Computed values

Hf5Cr3Zn4N4 [Cm, no. 8]
functional: PBEsol
remark: doubtful: the cells may differ in a second way, such as a distortion that only some of them made, so their differences needn't come from the stated change
formation energy from the elements: -0.7 eV/atom

Au3Ag2In4 (11-20) surface [P3m1, no. 156], 6.7 Å film
functional: WC
remark: doubtful
electronic DOS in a window of about ±0.2 eV centered on the Fermi energy: 0.459 states/eV per atom

Mg4In5Ga [P4/mmm], (101) surface, 12.8 Å film
functional: LDA
remark: doubtful: the cells may differ in a second way, such as a distortion that only some of them made, so their differences needn't come from the stated change
work function: 3.9 eV

Zr3Ir [C2], Cu substituting for Ir, 1 in 8
functional: PBEsol
substitution energy E_sub: 1.9 eV

Ti2V2Ir [I4/mmm], (110) surface, 8.6 Å film
functional: PBEsol
work function: 4.5 eV

Y6MoO12 [R-3, no. 148], Hf dopant on an Y site, 1 in 12
functional: PBEsol
cell spin magnetic moment: 1 μ_B

Sr2AgGa4Ge3 [C222, no. 21]
functional: PBEsol
electronic DOS in a window of about ±0.4 eV centered on the Fermi energy: 0.307 states/eV per atom

RhPoBr [C2/m, no. 12], two-dimensional (2D) nanosheet, 3 layers
functional: HSE12
electron affinity (EA): 3.8 eV